[r2SCAN+U] Co3V2O8 (Cmc21): average volume of cobalt atoms by Bader partitioning = 8.8 Å3, average volume of vanadium atoms by Bader partitioning = 7.5 Å3, average volume of oxygen atoms by Bader partitioning = 12.8 Å3
[r2SCAN+rVV10] C12H12FeN10O2 (P21/c): average volume of iron atoms by Bader partitioning = 8.3 Å3, average volume of carbon atoms by Bader partitioning = 9.7 Å3, average volume of oxygen atoms by Bader partitioning = 16.1 Å3, average volume of nitrogen atoms by Bader partitioning = 12.0 Å3, average volume of hydrogen atoms by Bader partitioning = 4.7 Å3
[r2SCAN+rVV10] Y2GeSe4 (Fd-3m): average volume of yttrium atoms by Bader partitioning = 15.2 Å3, average volume of germanium atoms by Bader partitioning = 23.2 Å3, average volume of selenium atoms by Bader partitioning = 36.9 Å3
[r2SCAN+U] Yb2CoFeO6 (C2/m): average volume of ytterbium atoms by Bader partitioning = 12.3 Å3, average volume of cobalt atoms by Bader partitioning = 7.0 Å3, average volume of iron atoms by Bader partitioning = 7.1 Å3, average volume of oxygen atoms by Bader partitioning = 11.2 Å3
[r2SCAN] NaEuGa4 (P-6m2): average volume of sodium atoms by Bader partitioning = 8.5 Å3, average volume of europium atoms by Bader partitioning = 20.1 Å3, average volume of gallium atoms by Bader partitioning = 24.0 Å3
[r2SCAN] La3TiAs5 (P63/mcm): average volume of lanthanum atoms by Bader partitioning = 21.3 Å3, average volume of titanium atoms by Bader partitioning = 10.4 Å3, average volume of arsenic atoms by Bader partitioning = 27.2 Å3
[r2SCAN] Y3Zr (P-6m2): average volume of yttrium atoms by Bader partitioning = 28.3 Å3, average volume of zirconium atoms by Bader partitioning = 37.0 Å3
[r2SCAN] ScHf2Ni4Ge2Si2 (Immm): average volume of scandium atoms by Bader partitioning = 11.0 Å3, average volume of hafnium atoms by Bader partitioning = 13.0 Å3, average volume of nickel atoms by Bader partitioning = 13.1 Å3, average volume of germanium atoms by Bader partitioning = 20.0 Å3, average volume of silicon atoms by Bader partitioning = 14.1 Å3
[r2SCAN] ScZrS2 (R3m): average volume of scandium atoms by Bader partitioning = 10.6 Å3, average volume of zirconium atoms by Bader partitioning = 15.6 Å3, average volume of sulfur atoms by Bader partitioning = 22.5 Å3
[r2SCAN+U] Mn2CrO5 (P2/c): average volume of manganese atoms by Bader partitioning = 7.4 Å3, average volume of chromium atoms by Bader partitioning = 7.7 Å3, average volume of oxygen atoms by Bader partitioning = 11.5 Å3
[r2SCAN] Y2RuZn3 (R-3m): average volume of yttrium atoms by Bader partitioning = 15.9 Å3, average volume of ruthenium atoms by Bader partitioning = 23.7 Å3, average volume of zinc atoms by Bader partitioning = 17.7 Å3
[r2SCAN+rVV10] C17H19NO3 (P21): average volume of carbon atoms by Bader partitioning = 9.8 Å3, average volume of hydrogen atoms by Bader partitioning = 6.1 Å3, average volume of oxygen atoms by Bader partitioning = 16.2 Å3, average volume of nitrogen atoms by Bader partitioning = 13.3 Å3
[r2SCAN+U+rVV10] Cr2MoO8 (Cmm2): average volume of chromium atoms by Bader partitioning = 6.9 Å3, average volume of molybdenum atoms by Bader partitioning = 9.1 Å3, average volume of oxygen atoms by Bader partitioning = 14.6 Å3
[r2SCAN] Mn4Co8Ge3Si (R-3m): average volume of manganese atoms by Bader partitioning = 9.8 Å3, average volume of cobalt atoms by Bader partitioning = 11.4 Å3, average volume of germanium atoms by Bader partitioning = 13.1 Å3, average volume of silicon atoms by Bader partitioning = 11.9 Å3
[r2SCAN] Y2MoCoSi2C (Cm): average volume of yttrium atoms by Bader partitioning = 14.9 Å3, average volume of molybdenum atoms by Bader partitioning = 17.4 Å3, average volume of cobalt atoms by Bader partitioning = 14.1 Å3, average volume of silicon atoms by Bader partitioning = 20.4 Å3, average volume of carbon atoms by Bader partitioning = 13.6 Å3
[r2SCAN+rVV10] PdV2Se6 (C2/m): average volume of palladium atoms by Bader partitioning = 17.9 Å3, average volume of vanadium atoms by Bader partitioning = 9.3 Å3, average volume of selenium atoms by Bader partitioning = 24.3 Å3
[r2SCAN] IrAgZn2 (P4/mmm): average volume of iridium atoms by Bader partitioning = 18.4 Å3, average volume of silver atoms by Bader partitioning = 17.4 Å3, average volume of zinc atoms by Bader partitioning = 11.2 Å3
[r2SCAN] ZrPd5In4 (P4/mmm): average volume of zirconium atoms by Bader partitioning = 13.1 Å3, average volume of palladium atoms by Bader partitioning = 19.4 Å3, average volume of indium atoms by Bader partitioning = 17.1 Å3
[r2SCAN] Ag6Au5 (C2/m): average volume of silver atoms by Bader partitioning = 17.0 Å3, average volume of gold atoms by Bader partitioning = 19.3 Å3
[r2SCAN] MgNb2Co3Bi3 (Cc): average volume of magnesium atoms by Bader partitioning = 6.1 Å3, average volume of niobium atoms by Bader partitioning = 16.1 Å3, average volume of cobalt atoms by Bader partitioning = 16.0 Å3, average volume of bismuth atoms by Bader partitioning = 27.2 Å3
[r2SCAN] YRh6Ge4 (P-6m2): average volume of yttrium atoms by Bader partitioning = 14.8 Å3, average volume of rhodium atoms by Bader partitioning = 16.8 Å3, average volume of germanium atoms by Bader partitioning = 13.4 Å3
[r2SCAN+rVV10] Y6SnTe3S2 (C2/m): average volume of yttrium atoms by Bader partitioning = 16.7 Å3, average volume of tin atoms by Bader partitioning = 39.6 Å3, average volume of tellurium atoms by Bader partitioning = 39.8 Å3, average volume of sulfur atoms by Bader partitioning = 28.9 Å3
[r2SCAN] Ba3Pt7In2 (R-3m): average volume of barium atoms by Bader partitioning = 23.2 Å3, average volume of platinum atoms by Bader partitioning = 22.4 Å3, average volume of indium atoms by Bader partitioning = 16.4 Å3
[r2SCAN] Co3Ga (Pmmn): average volume of cobalt atoms by Bader partitioning = 11.2 Å3, average volume of gallium atoms by Bader partitioning = 11.7 Å3